Computed values

hybrid DFT (HSE06) run on RhSbO4 (P21/c), (010) surface, 4.6 Å film finished: electron affinity χ = 5.93 eV
PBEsol+D3(BJ) run on tetragonal ordered GaP0.5Sb0.5 (110) (I-42d), film 12.3 angstroms in thickness finished: electron affinity χ = 3.98 eV
DFT (r2SCAN) run on rhombohedral ZnCd3MgTe5 (11-20) (R3m), film 9.0 angstroms in thickness finished: electron affinity χ = 3.54 eV
DFT (PBEsol) run on tetragonal TlLiSe2 (110) (I-42d), film 4.2 angstroms in thickness finished: electron affinity χ = 4.37 eV
hybrid DFT (HSE06) run on monoclinic WHfS4 (100) (P2_1), film 11.3 angstroms in thickness (remark: doubtful) finished: electron affinity χ = 5.19 eV
DFT (PBEsol) run on monoclinic ScOF (P21/c), (010) surface, 10.2 Å film finished: electron affinity χ = 1.13 eV
hybrid DFT (HSE06) run on tetragonal AlGaSrSe4 (100) (P4/nbm), film 15.3 angstroms in thickness finished: electron affinity χ = 3.70 eV
DFT (PBEsol) run on orthorhombic ordered Ga0.8Al0.2As (100) (Imm2), film 8.1 angstroms in thickness finished: electron affinity χ = 4.08 eV
DFT (r2SCAN) run on monoclinic NbYO4 (010) (P2/c), film 16.2 angstroms in thickness finished: electron affinity χ = 3.77 eV
DFT (r2SCAN) run on RbMgCrBr6 (P312), (11-20) surface, 6.6 Å film finished: electron affinity χ = 5.70 eV
DFT (r2SCAN) run on monoclinic Al2Ga2InP5 (010) (Cm), film 5.9 angstroms in thickness finished: electron affinity χ = 4.89 eV
r²SCAN+D4 run on trigonal Ac2S2Te (11-20) (P-3m1), film 7.3 angstroms in thickness finished: electron affinity χ = 2.28 eV
PBEsol+D3(BJ) run on orthorhombic ZnBaO2 (100) (Pnma), film 14.9 angstroms in thickness finished: electron affinity χ = 0.77 eV
hybrid DFT (HSE06) run on monoclinic Cu2Y2O5 (010) (C2/m), film 7.8 angstroms in thickness (remark: doubtful: this k-mesh is coarse for a metal) finished: electron affinity χ = 4.22 eV
HSEsol run on orthorhombic LiKO (001) (Cmce), film 9.6 angstroms in thickness finished: electron affinity χ = 1.66 eV
sX-LDA run on monoclinic CoAsO4 (C2/m), two-dimensional crystal, number of layers: 4 finished: electron affinity χ = 5.07 eV